Simulation summary

Within DFT (LDA), a bilayer of GaSe-type Ga2SSe (Se-Ga-Ga-S from the bottom) on ZrS2 sliding from AbC AbbA to AbC BccB stacking (atomic planes listed from the bottom, A/B/C for anions, layers strained to share one in-plane unit cell) (remark: not checked against measurements; the LDA lacks long-range dispersion) is found to have an interlayer binding energy (in AbC AbbA stacking) of 11.75 meV/Å².
Within r2SCAN+rVV10, a 4-layer stack of WSi2N4 in AbBcBbA BcCaCcB CaAbAaC BcCaCcB stacking (stacking sequence read from the bottom up, capital letters denote anions) (remark: not checked against measurements) is found to have an interlayer binding energy per unit area per interface of 27.65 meV Å⁻², a ΔV (top vacuum − bottom vacuum) of 134.3 mV and a 2D sheet polarization normal to the plane (positive toward the top) of 1.189 pC/m.
a bilayer of GaSe-type Ga2SSe (S-Ga-Ga-Se from the bottom) on GaS sliding from AbbA BaaB to AbbA CbbC stacking (atomic planes listed from the bottom, A/B/C for anions, layers strained to share one in-plane unit cell) was studied in DFT (LDA) (remark: not checked against measurements; the LDA lacks long-range dispersion), where its interlayer binding energy (in AbbA BaaB stacking) equals 8.49 meV/Å².
Within optB86b-vdW, the PtSSe-on-SnS2 bilayer, with the PtSSe layer ordered S-Pt-Se upward, going from AbC AcB to AbC BaC stacking by sliding (atomic planes listed from the bottom, A/B/C for anions, layers strained to share one in-plane unit cell) (remark: not checked against measurements; sensitive to the choice of valence shells) is found to have a layer–layer binding energy per unit area, AbC BaC stacked of 21.59 meV Å⁻², an interlayer sliding energy barrier Eb from AbC BaC stacking order of 21.77 meV per unit cell, an areal energy barrier to sliding, leaving the AbC BaC stacking configuration of 1.891 meV Å⁻², an interlayer sliding energy barrier Eb from AbC AcB stacking order of 16.70 meV per unit cell and a maximum restoring shear stress for interlayer sliding away from AbC BaC stacking of 469 MPa.
the BN/In2Te3 heterobilayer with polar α-In2Se3-type In2Te3 (√3×√3 on 1×1 cells, rotated by 30°, the polar layer strained to fit, the polar layer's dipole away from BN, which lies on its sixfold side) was studied in rev-vdW-DF2 (remark: not checked against measurements; sensitive to the choice of valence shells), where its interlayer binding energy equals 14.18 meV Å⁻² and its perpendicular distance between facing atomic planes of neighbouring layers equals 3.560 Å.
a parallel bilayer of CdI2-type ZnBr2 sliding from AbC AbC to AbC BcA stacking (stacking sequence read from the bottom up, capital letters denote anions) was studied in r2SCAN+rVV10 (remark: not checked against measurements), where its interlayer binding energy, AbC AbC stacking equals 12.71 meV Å⁻².
Within rev-vdW-DF2, monolayer MoS2 on a polar monolayer of CuInP2S6 (2×2 on 1×1 cells, the polar layer strained to fit, the polar layer's dipole away from MoS2, which lies on its side without the Cu) (remark: not checked against measurements; this method probably binds layers somewhat too strongly) is found to have an interlayer binding energy of 16.55 meV Å⁻².
Within DFT (LDA), an antiparallel CdCl2/HfSe2 heterobilayer (CdCl2 on top) sliding from AbC AcB to AbC BaC stacking (atomic planes listed from the bottom, A/B/C for anions, layers strained to share one in-plane unit cell) (remark: not checked against measurements; the LDA lacks long-range dispersion) is found to have a layer–layer binding energy per unit area, AbC AcB stacked of 8.89 meV Å⁻².